Computed values

compound	system	theory	result
beta-gallium(III) oxide	O_i-O_i pair, net charge +2, oxygen site of coordination number 3, defect symmetry C1	PBEsol at r2SCAN's lattice	mean distance from O to 2 O neighbours (for the other of the defect's two O) 1.423 Å; mean distance from O to 2 O neighbours (for one of the defect's two O) 1.425 Å
monoclinic zirconium dioxide	O_i center, C1-symmetric defect with net charge +2	PBEsol at r2SCAN's lattice	interatomic distance d_O–O from the defect O, averaged over 2 adjacent O atoms 1.480 Å